Cu4Be3Sn (space group P4/nmm) by r2SCAN+rVV10 -> magnetization M 0.00 Bohr magnetons per atom
MgIn₁₀Se₁₀S₆ (space group Cm) by DFT-r2SCAN -> magnetization M 0.00 Bohr magnetons per atom
Ti₂Mo₂Tc (space group R3̄m) by DFT-r2SCAN -> magnetization M 0.00 Bohr magnetons per atom
NiAl₄GeO₉ (space group P1̄) by r2SCAN+U -> magnetization M 0.00 Bohr magnetons per atom
MgTiRuPt (space group F4̄3m) by DFT-r2SCAN -> magnetization M 0.00 Bohr magnetons per atom
AgHg₂BS₄ (space group Pmn2₁) by DFT-r2SCAN -> magnetization M 0.00 Bohr magnetons per atom
Sn4Os3O14 (space group Cmmm) by DFT-r2SCAN -> magnetization M 0.01 Bohr magnetons per atom
Ag₈InAl₆TcF₃₂ (space group P1̄) by DFT-r2SCAN (remark: the magnetic order is undecided) -> magnetization M 0.04 Bohr magnetons per atom
In8W7Se14S8 (space group P-6) by DFT-r2SCAN -> magnetization M 0.00 Bohr magnetons per atom
Ba₄AgHgGeSb (space group P4/mmm) by DFT-r2SCAN -> magnetization M 0.00 Bohr magnetons per atom
K₄Cu₂Te₂S (space group Pbcn) by DFT-r2SCAN -> magnetization M 0.00 Bohr magnetons per atom
In₂(CN₂)₃ (space group Pnnm) by DFT-r2SCAN -> magnetization M 0.00 Bohr magnetons per atom
ordered Ba₂.₅Sr₀.₅In₂O₆ (space group Cmmm) by DFT-HSE06 -> magnetization M 0.00 Bohr magnetons per atom
RbNi₁₂CuZn₉Sb₂ (space group P4mm) by DFT-r2SCAN -> magnetization M 0.00 Bohr magnetons per atom
MgNb₃O₆ (space group P6₃22) by DFT-r2SCAN -> magnetization M 0.00 Bohr magnetons per atom
Rb₃AsSe₄ (space group Pnma) by DFT-r2SCAN -> magnetization M 0.00 Bohr magnetons per atom
Ti₃TaC₄ (space group Pm3̄m) by DFT-r2SCAN -> magnetization M 0.00 Bohr magnetons per atom
WMo2C3 (space group P-62m) by DFT-r2SCAN -> magnetization M 0.00 Bohr magnetons per atom
NbO (space group Pm3̄m) by DFT-r2SCAN -> magnetization M 0.00 Bohr magnetons per atom
Sr₇Sc₁₆TeSe₃₂ (space group C2/m) by HSEsol -> magnetization M 0.00 Bohr magnetons per atom
Mg₃Ta₄O₁₂F₂ (space group C2/c) by DFT-r2SCAN -> magnetization M 0.00 Bohr magnetons per atom
Zr5Ge3Te (space group C2/c) by DFT-r2SCAN -> magnetization M 0.00 Bohr magnetons per atom
Ge₃₄Sb₅ (space group P1̄) by r2SCAN+rVV10 -> magnetization M 0.00 Bohr magnetons per atom
NiPt₆Al₂ (space group Fmmm) by DFT-r2SCAN -> magnetization M 0.00 Bohr magnetons per atom
Mg4Ta6Mo6Ga2C9 (space group C2/m) by DFT-r2SCAN -> magnetization M 0.00 Bohr magnetons per atom
TlBaBiTeO6 (space group F-43m) by r2SCAN+rVV10 -> magnetization M 0.00 Bohr magnetons per atom
Nb2Si3Te (space group P4mm) by DFT-r2SCAN -> magnetization M 0.00 Bohr magnetons per atom
Y5Ni10Cu2 (space group Imm2) by DFT-PBEsol -> magnetization M 0.00 Bohr magnetons per atom
Rh₅Bi₈ (space group P1̄) by DFT-r2SCAN -> magnetization M 0.00 Bohr magnetons per atom
Ni₃InSnSe₂ (space group R3̄m) by DFT-r2SCAN -> magnetization M 0.00 Bohr magnetons per atom
RbTh₂P₃ (space group P6₃/mmc) by HSEsol -> magnetization M 0.00 Bohr magnetons per atom
LiPt₃ (space group Cmmm) by DFT-r2SCAN -> magnetization M 0.00 Bohr magnetons per atom